DFT results

Crystal & System & Method & Remark & Result \\
\hline
Kr–Sr pair (neutral atoms, isolated) & lowest state found, referenced to the free atoms & scalar-relativistic Hartree-Fock & not checked against measurements & pair potential V(r) at r = 2.2 Å 4.557 eV; pair potential V(r) at r = 2.4 Å 2.557 eV; pair potential V(r) at r = 2.6 Å 1.513 eV; pair potential V(r) at r = 2.8 Å 0.962 eV; pair potential V(r) at r = 3 Å 0.659 eV; pair potential V(r) at r = 3.25 Å 0.444 eV \\
C–La pair (neutral atoms, isolated) & lowest state found, referenced to the free atoms & scalar-relativistic LDA & not checked against measurements & pair potential V(r) at r = 1.6 Å -4.641 eV \\
Ti–Tc pair (neutral atoms, isolated) & lowest state found, referenced to the free atoms & scalar-relativistic r2SCAN & not checked against measurements & pair potential V(r) at r = 0.6 Å 911.9 eV; pair potential V(r) at r = 0.7 Å 524.0 eV; pair potential V(r) at r = 0.8 Å 294.7 eV \\
O–Ge pair (neutral atoms, isolated) & lowest state found, referenced to the free atoms & scalar-relativistic CCSD(T) & not checked against measurements & pair potential V(r) at r = 0.15 Å 8666.2 eV; pair potential V(r) at r = 0.2 Å 4934.6 eV; pair potential V(r) at r = 0.25 Å 3122.7 eV; pair potential V(r) at r = 0.3 Å 2115.2 eV; pair potential V(r) at r = 0.35 Å 1431.9 eV; pair potential V(r) at r = 0.4 Å 988.6 eV \\
an isolated pair of neutral N and Ga atoms & lowest electronic state found, relative to the separate atoms & scalar-relativistic r2SCAN & not checked against measurements & pair potential V(r) at r = 1.5 Å -0.502 eV; pair potential V(r) at r = 1.6 Å -1.569 eV \\
Na–Kr pair (neutral atoms, isolated) & lowest state found, referenced to the free atoms & scalar-relativistic ωB97M-V & not checked against measurements & pair potential V(r) at r = 0.5 Å 831.9 eV; pair potential V(r) at r = 0.6 Å 489.9 eV; pair potential V(r) at r = 0.7 Å 289.5 eV; pair potential V(r) at r = 0.8 Å 176.3 eV; pair potential V(r) at r = 0.9 Å 113.0 eV; pair potential V(r) at r = 1 Å 76.34 eV \\
Ar–Sb pair (neutral atoms, isolated) & lowest state found, referenced to the free atoms & scalar-relativistic PBE0 & not checked against measurements & pair potential V(r) at r = 0.25 Å 9553.5 eV; pair potential V(r) at r = 0.3 Å 6364.4 eV; pair potential V(r) at r = 0.35 Å 4300.2 eV; pair potential V(r) at r = 0.4 Å 3022.4 eV; pair potential V(r) at r = 0.45 Å 2198.5 eV; pair potential V(r) at r = 0.5 Å 1647.6 eV \\
Be–La pair (neutral atoms, isolated) & lowest state found, referenced to the free atoms & scalar-relativistic Hartree-Fock & not checked against measurements & pair potential V(r) at r = 0.4 Å 912.3 eV; pair potential V(r) at r = 0.45 Å 681.2 eV; pair potential V(r) at r = 0.5 Å 516.1 eV; pair potential V(r) at r = 0.6 Å 305.2 eV; pair potential V(r) at r = 0.7 Å 189.2 eV; pair potential V(r) at r = 0.8 Å 123.4 eV \\
an isolated pair of neutral F and Cr atoms & lowest electronic state found, relative to the separate atoms & scalar-relativistic CCSD(T) & not checked against measurements & pair potential V(r) at r = 0.45 Å 653.1 eV; pair potential V(r) at r = 0.5 Å 463.4 eV; pair potential V(r) at r = 0.6 Å 241.5 eV; pair potential V(r) at r = 0.7 Å 133.9 eV; pair potential V(r) at r = 0.8 Å 78.86 eV; pair potential V(r) at r = 0.9 Å 47.91 eV \\
an isolated pair of neutral Cr and Mn atoms & lowest electronic state found, relative to the separate atoms & scalar-relativistic CCSD(T) & not checked against measurements & pair potential V(r) at r = 0.6 Å 531.2 eV; pair potential V(r) at r = 0.7 Å 279.1 eV; pair potential V(r) at r = 0.8 Å 154.6 eV; pair potential V(r) at r = 0.9 Å 88.56 eV; pair potential V(r) at r = 1 Å 50.67 eV; pair potential V(r) at r = 1.1 Å 28.30 eV \\
an isolated pair of neutral Rb and Hf atoms & lowest electronic state found, relative to the separate atoms & scalar-relativistic Hartree-Fock & not checked against measurements & pair potential V(r) at r = 0.8 Å 558.0 eV; pair potential V(r) at r = 0.9 Å 351.5 eV; pair potential V(r) at r = 1 Å 228.2 eV \\
an isolated pair of neutral O and Rb atoms & lowest electronic state found, relative to the separate atoms & scalar-relativistic Hartree-Fock & not checked against measurements & pair potential V(r) at r = 1.6 Å 3.482 eV; pair potential V(r) at r = 1.8 Å 0.827 eV; pair potential V(r) at r = 2 Å -0.488 eV \\
Ne–Cd pair (neutral atoms, isolated) & lowest state found, referenced to the free atoms & scalar-relativistic PBE0 & not checked against measurements & pair potential V(r) at r = 3 Å 0.061 eV \\
an isolated pair of neutral Sr and Hg atoms & lowest electronic state found, relative to the separate atoms & scalar-relativistic MP2 & not checked against measurements & pair potential V(r) at r = 1 Å 264.9 eV; pair potential V(r) at r = 1.1 Å 170.5 eV; pair potential V(r) at r = 1.2 Å 112.3 eV; pair potential V(r) at r = 1.3 Å 75.44 eV; pair potential V(r) at r = 1.4 Å 51.55 eV; pair potential V(r) at r = 1.5 Å 35.84 eV \\
an isolated pair of neutral Li and Hf atoms & lowest electronic state found, relative to the separate atoms & scalar-relativistic r2SCAN & not checked against measurements; lacks spin-orbit coupling, which matters here & pair potential V(r) at r = 0.7 Å 121.5 eV; pair potential V(r) at r = 0.8 Å 76.44 eV; pair potential V(r) at r = 0.9 Å 48.97 eV; pair potential V(r) at r = 1 Å 31.58 eV; pair potential V(r) at r = 1.1 Å 20.50 eV; pair potential V(r) at r = 1.2 Å 13.47 eV \\
an isolated pair of neutral K and V atoms & lowest electronic state found, relative to the separate atoms & scalar-relativistic LDA & not checked against measurements & pair potential V(r) at r = 1.1 Å 49.35 eV; pair potential V(r) at r = 1.2 Å 32.58 eV; pair potential V(r) at r = 1.3 Å 21.37 eV; pair potential V(r) at r = 1.4 Å 13.79 eV; pair potential V(r) at r = 1.5 Å 8.701 eV; pair potential V(r) at r = 1.6 Å 5.360 eV \\